Within HSE12s, the Mg1 Rh1 Si2(0 1 0) surface (Cmcm) (slab thickness = 17.9 Å) is found to have a work function of 3.54 eV.